At the HSE03 level, Ir2CdAl in P4/mmm shows a wavenumber of the lowest-lying optical phonon at the Brillouin zone centre (negative if imaginary) of 101.5 cm-1.

When unstrained La2O3 (P-3m1) is measured, the band gap is 6.0 eV (indirect, approximate). At the WC level, hexagonal La₂O₃ (+1.5% strain along the [11̄00] axis, no transverse cell relaxation) shows a calculated energy gap of 3.73 eV.

According to WC, Rb2HfCl2I4 in C2/m has a hole eff. mass (directional harmonic avg.) of 1.352 m0.

According to r2SCAN-L, ZrTi3C2S2 in P3m1 has an average volume per atom of 13.3 Å³ per atom.

According to MACE-MPA-0+D3(BJ) (machine-learned potential), monoclinic ordered Sb₂Se₂Te₀.₅S₀.₅ in P2/m has a wavenumber of the lowest-lying optical phonon at the Brillouin zone centre (negative if imaginary) of 44.49 cm-1.

According to LDA, tetragonal LiAg₂AsTe₄ in I4̄ has a calculated energy gap of 0.00 eV.

At the PBEsol level, tetragonal Rh₂LaCa in P4/mmm shows a calculated energy gap of 0.00 eV.

According to LDA, monoclinic Fe₄MgCaO₆ in C2/m has a total magnetic moment per atom of 1.33 μ_B/atom.

According to r2SCAN, tetragonal Zn₄Cu₂Fe in I4/mmm has an average volume per atom of 13.9 Å³ per atom.

According to r2SCAN, tetragonal In₅ZnHf₂Li₄ in I4/mmm has a density of states within about 0.4 eV of the Fermi energy of 0.342 states/eV per atom, a frequency of the highest optical mode at Γ in the computed cell of 371.5 cm-1 and an excess enthalpy over a mechanical mixture of P4/mmm Li₂HfZn₃ and P4/mmm Li₂HfIn₃ of 4.580 meV per atom.

According to PBEsol, trigonal CrAu₂O₂ in P3̄m1 ((0001) in-plane biaxial strain of -0.5%) (remark: doubtful) has a density of states within about 0.2 eV of the Fermi energy of 0.513 states/eV per atom.

At the mBEEF level, Ba2SrO3 in Cmcm shows an average volume per atom of 19.6 Å³ per atom.